Computed values

With HSE06, on the structure from r2SCAN+U, we obtain for VZr15O32 (space group P1) an ε∞ of 4.58.